Simulation summary

crystal & case & method & remark & standard Gibbs energy change at 25 °C [kJ/mol] \\
\hline
aqueous conversion of [Fe(OH)2(H2O)3] (distorted trigonal bipyramidal, quintet) to [Fe(OH)2(H2O)] (trigonal planar, quintet) & balanced by liquid water & LC-ωPBE-D3(BJ)/SMD//B3LYP-D4 with no outer waters & not checked against measurements & 7.2 \\
aqueous conversion of [In(C8H5O4)(OH)(H2O)4]⁺ (octahedral, singlet, ligand bound by 1 carboxyl O, protonated at carboxyl O) to [In(C8H4O4)(H2O)5]⁺ (pentagonal bipyramidal, singlet, ligand bound by 2 carboxyl O) & balanced by liquid water; ligand, in any protonation state: phthalate & r2SCAN-D4/SMD//B3LYP-D4 with no outer waters & not checked against measurements & 5.5 \\
aqueous conversion of [Zn(C2H7NO)(H2O)4]²⁺ (octahedral, singlet, ligand bound by 1 alcohol OH and 1 amine N, protonated at coordinated alcohol O) to [Zn(C2H7NO)(H2O)5]²⁺ (octahedral, singlet, ligand bound by 1 amine N, protonated at alcohol O) & balanced by liquid water; ligand, in any protonation state: ethanolamine & ωB97M-V/SMD//B3LYP-D4 with 12 explicit outer waters and a learned potential's vibrations & not checked against measurements; unsure by about 10 kJ/mol & 16.0 \\
the aqueous conversion of [GeF(OH)3(H2O)] (trigonal bipyramidal, singlet) to [GeF(OH)3] (tetrahedral, singlet) & balanced by liquid water & ωB97M-V/SMD//B3LYP-D4 with no outer waters & not checked against measurements & -6.0 \\
aqueous conversion of [Sn(HO2)2(OH)2(H2O)2] (octahedral, singlet, ligand bound by 2 O, protonated at O ×2) to [Sn(HO2)2(OH)2(H2O)] (trigonal bipyramidal, singlet, ligand bound by 2 O, protonated at O ×2) & balanced by liquid water; ligand, in any protonation state: peroxide & ωB97M-V/SMD//B3LYP-D4 with no outer waters & not checked against measurements & 17.7 \\
aqueous conversion of [Zr(C2O4)(OH)2(H2O)3] (pentagonal bipyramidal, singlet, ligand bound by 2 carboxyl O) to [Zr(C2O4)(OH)2(H2O)4] (dodecahedral, singlet, ligand bound by 2 carboxyl O) & balanced by liquid water; ligand, in any protonation state: oxalate & ωB97M-V/SMD//B3LYP-D4 with no outer waters & not checked against measurements & 19.7 \\
aqueous conversion of [VO2(C2H4NO2)(H2O)] (distorted trigonal bipyramidal, singlet, ligand bound by 1 amine N and 1 carboxyl O) to [VO2(C2H5NO2)(OH)] (tetrahedral, singlet, ligand bound by 1 carboxyl O, protonated at amine N) & balanced by liquid water; ligand, in any protonation state: glycinate & PBE0-D3(BJ)/SMD//B3LYP-D4 with no outer waters & not checked against measurements & -5.9 \\
aqueous conversion of [Ru(HO2)(OH)4(H2O)]⁻ (octahedral, triplet, ligand bound by 1 O, protonated at O) to [Ru(O2)(OH)3(H2O)]⁻ (trigonal bipyramidal, singlet, ligand bound by 1 O) & balanced by liquid water; ligand, in any protonation state: peroxide & PBE0-D3(BJ)/SMD//B3LYP-D4 with no outer waters & not checked against measurements & 13.0 \\
aqueous conversion of [Hf(C2O4)(H2O)6]²⁺ (square antiprismatic, singlet, ligand bound by 2 carboxyl O) to [Hf(C2O4)(H2O)5]²⁺ (capped trigonal prismatic, singlet, ligand bound by 2 carboxyl O) & balanced by liquid water; ligand, in any protonation state: oxalate & r2SCAN-D4/SMD//B3LYP-D4 with no outer waters & not checked against measurements & 12.5 \\
aqueous conversion of [Ce(C2HO4)(H2O)7]²⁺ (capped square antiprismatic, doublet, ligand bound by 2 carboxyl O, protonated at carboxyl O) to [Ce(C2HO4)(H2O)6]²⁺ (dodecahedral, doublet, ligand bound by 2 carboxyl O, protonated at carboxyl O) & balanced by liquid water; ligand, in any protonation state: oxalate & r2SCAN-D4/SMD//B3LYP-D4 with no outer waters & not checked against measurements; Ce's f orbital was held fixed, which can move it by several kJ/mol & -4.1 \\
aqueous conversion of [La(C4H4O6)(H2O)7]⁺ (capped square antiprismatic, singlet, ligand bound by 2 carboxyl O, protonated at alcohol O ×2) to [La(C4H4O6)(H2O)6]⁺ (tricapped trigonal prismatic, singlet, ligand bound by 2 alcohol OH and 1 carboxyl O, protonated at coordinated alcohol O ×2) & balanced by liquid water; ligand, in any protonation state: L-tartrate & ωB97M-V/SMD//B3LYP-D4 with no outer waters & not checked against measurements & -0.7 \\
aqueous conversion of [In(C6H6O7)(H2O)4]⁺ (pentagonal bipyramidal, singlet, ligand bound by 1 alcohol OH and 2 carboxyl O, protonated at carboxyl O and coordinated alcohol O) to [In(C6H6O7)(H2O)3]⁺ (octahedral, singlet, ligand bound by 1 alcohol OH and 2 carboxyl O, protonated at carboxyl O and coordinated alcohol O) & balanced by liquid water; ligand, in any protonation state: citrate & r2SCAN-D4/SMD//B3LYP-D4 with no outer waters & not checked against measurements & -5.9 \\